Simulation summary

Crystal & Space group & System & Theory & Remark & Thermoelectric power (TEP) at 900 K with doping of 1e+18 per cubic centimetre [μV/K] & Thermoelectric power (TEP) at 900 K with doping of 1e+19 per cubic centimetre [μV/K] & Thermoelectric power (TEP) at 900 K with doping of 1e+20 per cubic centimetre [μV/K] & Thermoelectric power (TEP) at 900 K with doping of 1e+21 per cubic centimetre [μV/K] \\
\hline
B₁₀H₁₀Li₂ & P6₄22, #181 & holes in the valence band & r2SCAN + SOC & The holes are so heavy that they may hop rather than move in bands, which the calculation assumes & 901 & 703 & 504 & 304 \\